Simulation summary

AgRuO$_{3}$ (space group No. 148) | DFT (r2SCAN) | magnetic moment 0.00 Bohr magnetons per atom
GdYB$_{4}$C$_{4}$ (space group No. 97) | DFT (r2SCAN) | magnetic moment 0.71 Bohr magnetons per atom
KNd$_{2}$NiO$_{5}$ (space group No. 14) | r2SCAN+U (remark: 4f moments left out; the magnetic order is undecided) | magnetic moment 0.11 Bohr magnetons per atom
SrCaCdPb (space group No. 216) | DFT (r2SCAN) | magnetic moment 0.00 Bohr magnetons per atom
SrPb4Te5 (space group I4/mmm) | r2SCAN+rVV10 | magnetic moment 0.00 Bohr magnetons per atom
NaCr$_{2}$O$_{5}$ (space group No. 15) | r2SCAN+U | magnetic moment 0.38 Bohr magnetons per atom
LiNbMoO6 (space group P-421m) | DFT (PBE) | magnetic moment 0.00 Bohr magnetons per atom
LaYS$_{4}$ (space group No. 41) | r2SCAN+rVV10 | magnetic moment 0.00 Bohr magnetons per atom